Simulation summary

According to r2SCAN, orthorhombic Mg2Ca3N2F4 in #71 (spin polarisation off) has a calculated band gap of 2.03 eV.
According to r²SCAN+U, monoclinic Mn3LiO6 in #11 has a magnetic moment of 0.40 μB per atom.
Experiment gives ZnSO4 (Pnma) a density of 3.8 g/cm³ and a cohesive energy of 2389 kJ/mol (atomisation enthalpy at 298 K). At the PBE level, tetragonal ZnSO4 (anhydrous zinc sulfate) in #82 shows a density of 2.80 g/cm³ and a cohesive energy of 4.19 eV/atom.
According to r²SCAN+rVV10, LiH6AsO6 in R3 has a formation energy of -1.31 eV per atom.
According to r2SCAN, cubic Co2V3P in #227 has a magnetic moment of 0.83 μB per atom.
According to r2SCAN, triclinic RuNiKO4 in #2 (transition: Curie) has an energy of disordered spins above the order of 53 meV per spin, a share of their size that disordered spins keep of 104 % and a change of pressure as the spins disorder of 0.5 GPa.
In the lab, CuCl (F-43m) shows a band gap of 3.4 eV. At the r2SCAN level, trigonal CuCl (cuprous chloride) in #147 shows a calculated band gap of 1.91 eV.
According to PBEsol+DMFT at 600 K with a fixed double counting, hexagonal PtNiCo4 in #174 (double counting: fixed, kelvin: 600) has a magnetic ions' share of the states at the poorer edge of the gap by DMFT, taken as 0 if there is no gap or a wide band sets it of 0.0 %.
According to HSEsol, Ag3Mg8Al3S14 in C2/m has a calculated least direct gap of 1.79 eV, a density of 3.63 g/cm³ and an energy above competing phases of 63 meV/atom.
According to r2SCAN, hexagonal CaBa5 in #194 has a volume of 63.6 Å³ per atom.
At the r²SCAN+rVV10 level, orthorhombic CuYBaSe3 in #63 shows an energy to give off solid Se of 1.24 eV per Se atom and a mass that the first step gives off as Se of 7.5 %.
According to r2SCAN, tetragonal ordered Cs0.5Rb1.5O in #115 has a volume of 27.0 Å³ per atom.
According to PBE, orthorhombic MoKF4 in #71 has a magnetic moment of 0.00 μB per atom.
At the r²SCAN+rVV10 level, monoclinic ScO2H2Br in #15 shows a volume of 14.7 Å³ per atom.
At the PBE level, orthorhombic ReTa3B4 in #25 shows a density of 14.56 g/cm³, an energy above competing phases of 70 meV/atom, a cohesive energy of 7.80 eV/atom and a states at Fermi level of 0.36 per eV per atom.
According to r2SCAN, rhombohedral AlCu3TiSc in #160 (element: H) has a mean binding energy of the H that fills it of 0.31 eV.
At the r²SCAN+rVV10 level, monoclinic Sn2P2S6 (tin hypothiodiphosphate) in #12 shows a magnetic moment of 0.00 μB per atom.
According to r²SCAN+rVV10, rhombohedral MoI3 (molybdenum(III) iodide) in #148 has a volume of 35.6 Å³ per atom.
According to r²SCAN+D4, monoclinic C2N2SBr2 in #11 has a volume of 21.7 Å³ per atom.
According to r²SCAN+U, KScV3O5 in P2/m has a formation energy of -2.49 eV per atom.
At the r2SCAN level, orthorhombic Re2USiC in #63 shows a magnetic moment of 0.00 μB per atom.
At the PBE level, Cs4TlIBr4 in I4/m shows a magnetic moment of 0.00 μB per atom.
According to r2SCAN, orthorhombic ScCu2LuS4 in #26 has a volume of 18.8 Å³ per atom.
According to r2SCAN, monoclinic TiLu2O5 in #12 has a formation energy of -3.67 eV per atom.